Computed values

SevenNet-l3i5 (machine-learned potential) run on FeZrH (space group Pmma) finished: K_0 = 182 GPa
DFT-LDA run on MgYIr4 (space group F-43m) finished: K_0 = 238 GPa
EAM (force field) run on Cu2AgCo (space group Pmm2) finished: K_0 = 124 GPa
PET-OMat-S (machine-learned potential) run on ordered AlP0.625As0.375 (space group Amm2) finished: K_0 = 76 GPa
MACE-MPA-0 (machine-learned potential) run on inverse Heusler CoMn2Si finished: K_0 = 171 GPa
DFT (r2SCAN) run on Pd3LaGe (space group Imma) finished: K_0 = 100 GPa
PET-OMat-S (machine-learned potential) run on BiCsSe2 (space group R-3m) finished: K_0 = 30 GPa
GFN1-xTB (tight binding) run on Al6PAs5 (space group R3) finished: K_0 = 67 GPa
rVV10 run on PbFeCu (space group P4/nmm) finished: K_0 = 69 GPa
PET-MAD-S 1.6 (machine-learned potential) run on NbZrCAs (space group P-3m1), P-3m1 order with 15% unlike pairs finished: K_0 = 169 GPa
DFT-LDA run on HgPbS2 (space group P4/mmm) finished: K_0 = 73 GPa
DFT (r2SCAN) run on Ni2PdPtFe4 (space group Cmmm), at 10 GPa finished: K_0 = 239 GPa
DFT (PBEsol) run on Ti3LuN4 (space group P6_3/mmc) finished: K_0 = 266 GPa
DFT (PBEsol) run on WZn7 (space group Fm-3m) finished: K_0 = 127 GPa
PET-OMat-S (machine-learned potential) run on Li8Cu (space group C2/m) finished: K_0 = 16 GPa
DFT (PBEsol) run on Cu3Co (space group Pm-3m) finished: K_0 = 179 GPa
PET-OMat-S (machine-learned potential) run on MoFe3B4 (space group Pm) finished: K_0 = 237 GPa
DFT (PBEsol) run on NiCu4Ag2In2 (space group C2/m) finished: K_0 = 130 GPa
MACE-MPA-0 (machine-learned potential) run on Co2Ir (space group P-3m1) finished: K_0 = 258 GPa
rVV10 run on WTiS3Se (space group P3m1) finished: K_0 = 52 GPa
DFT (PBEsol) run on YLaRb2Te4 (space group P2/m) finished: K_0 = 28 GPa
optB88-vdW run on WLi6 (space group Fm-3m) (remark: doubtful: a missing or small moment may come from starting with too little spin, or none) finished: K_0 = 27 GPa
DFT (PBEsol) run on GaSnMo6 (space group P4/mmm) finished: K_0 = 233 GPa
MACE-MPA-0 (machine-learned potential) run on SnCuLu3Se7 (space group P6_3) (remark: doubtful) finished: K_0 = 52 GPa
MACE-MPA-0 (machine-learned potential) run on ZnCuY4 (space group P4/mmm) finished: K_0 = 51 GPa
PET-OMat-S (machine-learned potential) run on Ru2PtNiSi4 (space group Amm2) finished: K_0 = 194 GPa
SevenNet-l3i5 (machine-learned potential) run on Mo3Ba6O14 (space group P3) finished: K_0 = 39 GPa
MACE-MPA-0 (machine-learned potential) run on In3Ni4Ti (space group I4/mmm) finished: K_0 = 124 GPa
MACE-MPA-0 (machine-learned potential) run on CaSbAsO6 (space group P-31m) finished: K_0 = 108 GPa
DFT (r2SCAN) run on Al3CuP2Te2 (space group P-4m2) finished: K_0 = 72 GPa
PET-OMat-S (machine-learned potential) run on Sn2Pd2Y (space group P4/nmm) finished: K_0 = 93 GPa
BEEF-vdW run on CuLuO2 (space group P6_3/mmc) finished: K_0 = 116 GPa